At the LAK ΔSCF on r²SCAN geometries level, a metal with a share of the trapped electrons at an O vacancy holding one H (charge -1; with two electrons trapped on metals) in amorphous gallium zinc oxide with an atomic Ga:Zn ratio of 1:2 (remark: not checked against measurements; a learned potential made the glass; some sites may ionize in a larger cell; some sites include a lasting rearrangement of the glass; most sites are probably less stable than at charge +1) shows a scatter (1σ) of the core-level Ga 2p binding-energy shift (over 18 sites where that is Ga) of 0.34 eV and a scatter (1σ) of the core-level Zn 2p binding-energy shift (over 25 sites where that is Zn) of 0.34 eV.